Computed values

Al2GaY3N6 (space group P3m1) | PET-OMat-S (machine-learned potential) | lowest optical phonon at the zone centre (negative if imaginary) 21.52 cm⁻¹
PdAl2 (space group Fm-3m) | PBEsol | lowest optical phonon at the zone centre (negative if imaginary) 240.7 cm⁻¹